Calculated properties

[r²SCAN+rVV10] tetragonal CsZn4Sb3 (P4/mmm, #123): atomic volume = 27.2 Å³ per atom